Computed values

compound; symmetry; case; theory; mean density of states in a window of roughly ±0.4 eV centred on E_F [states/eV per atom]
Zr5Ge2Sb; Fmmm; neutral Zr-on-Ge antisite, 32-atom cell; HSE12; 0.543
Ti6CN5; P-3m1; P substituting for N (P_N) (site 3 of 3), 1 in every 20 substituted; r2SCAN; 0.375
YIn7; Fm-3m; -; LDA; 0.483
Pd4Au2Ag; P1; -; HSE12s; 0.615